Computed values

With r²SCAN on r²SCAN+rVV10 geometries, we obtain for one HF molecule in amorphous phase of GeSe₂ (bottleneck geometry for a single cell: centre to nearest atom of the empty glass 2.61 Å, shortest guest–glass separation H···Se 2.14 Å) (remark: not checked against measurements; a learned potential made the glass) a permeation activation energy E_P (maximum along the most favorable pathway through the glass, measured from the free gas) of 0.10 eV and a migration barrier from the lowest-energy site to the highest saddle point on the most favorable path through the glass of 0.41 eV.

Calculations on one CO2 molecule in amorphous phase of TiSi₂O₆ (at one cell's bottleneck, in a ring of 3 Ti, 3 Si and 6 O atoms, centred 2.28 Å from the nearest atom of the undisturbed glass, closest contact O to O 2.58 Å) with PBE0-D3(BJ) on r²SCAN+rVV10 geometries (remark: not checked against measurements; a learned potential made the glass; for the intact gas, which may also react with the glass) yield a permeation activation energy E_P (maximum along the most favorable pathway through the glass, measured from the free gas) of 0.94 eV and a migration barrier from the lowest-energy site to the highest saddle point on the most favorable path through the glass of 1.41 eV.

With PBE0-D3(BJ) on r²SCAN+rVV10 geometries, we obtain for one He atom in amorphous GeSe (remark: not checked against measurements; a learned potential made the glass) a median percolation barrier for permeation through 5 glass cells, each measured from the free gas of 0.62 eV and an energy barrier for diffusion along the easiest path through the glass (highest point minus lowest-energy site, median of 5 supercells) of 0.57 eV.